When chlorinated rutile TiO2(110), with 2.6 terminal Cl and 2.6 bridging Cl per nm² is calculated with r2SCAN+rVV10 (remark: a thin slab's edges, which may be those of its other face), the valence band maximum relative to the vacuum level is -8.24 eV.

We ran r2SCAN+rVV10 on hydroxylated bixbyite Y2O3(111), with 3.1 bridging OH per nm² (remark: a thin slab's edges, which may be those of its other face) and found that its valence band maximum relative to the vacuum level is -5.10 eV and its conduction band minimum relative to the vacuum level is -1.26 eV.

We ran dielectric-dependent range-separated hybrid r2SCAN on free-standing monolayer 1T-PtS2 (remark: such values missed their lab check) and found that its valence band maximum relative to the vacuum level is -7.26 eV.

We ran r2SCAN+rVV10 on bare hexagonal La2O3(0001) (remark: a thin slab's edges, which may be those of its other face) and found that its valence band maximum relative to the vacuum level is -5.74 eV and its conduction band minimum relative to the vacuum level is -1.34 eV.

We ran r2SCAN+rVV10 on free-standing monolayer 2H-WSe2 (remark: such values missed their lab check) and found that its valence band maximum relative to the vacuum level is -5.34 eV.

We ran HSE06//r2SCAN+rVV10 on diamond(111), with one H on each top C atom (remark: a thin slab's edges, which may be those of its other face) and found that its valence band maximum relative to the vacuum level is -4.24 eV.

We ran r2SCAN+rVV10 on Si(100)-(2×1), with one Cl on each dimer atom (remark: a thin slab's edges, which may be those of its other face) and found that its valence band maximum relative to the vacuum level is -6.15 eV and its conduction band minimum relative to the vacuum level is -4.90 eV.

We ran hybrid DFT (HSE06) on free-standing monolayer GaS (remark: such values missed their lab check) and found that its valence band maximum relative to the vacuum level is -6.78 eV.